DFT results

Q: What does r²SCAN give for the (0001) surface of AgCu8 [R-3] (12.5 Å film)?
A: The computed bandgap energy is 0.00 eV.

Q: What does HSE06 give for a film with its surfaces parallel to the (110) planes of Al2Se3 (thickness of about 7 Å, with substitution of the outermost Se by S)?
A: The computed bandgap energy is 3.43 eV.